Task: estimate the DFT (r2SCAN) result for RbK₂H₂F in No. 139 (remark: without LO-TO splitting).
Answer: top zone-centre optical mode 760 1/cm

Task: estimate the DFT (PBEsol) result for tetragonal MgCeSn in I4/mmm, tetragonal ((100) in-plane biaxial strain of +3%).
Answer: magnetic moment per atom 0.32 Bohr magnetons per atom